{"formula": "amorphous In-Zn oxide (In:Zn = 1:3)", "case": "Zn atom (bonded to 5 O at 1.93 to 2.22 Å), defect-free, quenched sample 5", "xc": "HSE06 on r2SCAN geometries", "remark": "such values missed their lab check; a learned potential made the glass", "quadrupole coupling C_Q of ⁶⁷Zn [MHz]": 16.0}
{"formula": "C", "sg": "Fd-3m", "case": "Ru_C, charge -1, spin 1/2, about C3v symmetry, nucleus: C with 3 C at 1.49 to 1.50 Å and 1 Ru at 1.81 Å, 1.81 Å from the atom with the most spin", "xc": "PBEsol on HSE06 geometries", "isotropic ¹³C hyperfine coupling a [MHz]": 63.2, "axial ¹³C hyperfine coupling b (A∥ = a + 2b) [MHz]": 23.4, "net spin on the atom (in its Voronoi cell) [electrons]": 0.194}
{"formula": "slab model of the tetragonal HfO2 (112) surface (P42/nmc, free-standing, 8 cation layers)", "case": "Miller indices referred to a 3.6 × 3.6 × 5.2 Å cell, 3 HCl adsorbed per 36 Å² surface cell on each side", "xc": "one-shot HSE06 on r2SCAN+rVV10 orbitals and geometries", "remark": "not checked against measurements; it may have no barrier to the lower form; sensitive to the arrangement of H; only metastable; the k-mesh can miss a band edge", "electron affinity (from the bulk band edge, face with the higher vacuum level) [eV]": 3.35, "electron affinity (from the bulk band edge, face with the lower vacuum level) [eV]": 3.20}
{"formula": "a single Mg adatom on Au(111)", "xc": "transition-state theory on RPBE with r2SCAN+rVV10's prefactor", "remark": "the same calculation in r2SCAN+rVV10 missed its lab check on barriers; the prefactor is assumed, and may be tenfold off", "rate per path of exchange with a surface atom (25 °C) [s⁻¹]": 2.2e+07, "rate per path of exchange with a surface atom (100 °C) [s⁻¹]": 2.3e+08, "rate per path of exchange with a surface atom (250 °C) [s⁻¹]": 3.5e+09, "rate per path of exchange with a surface atom (400 °C) [s⁻¹]": 1.6e+10}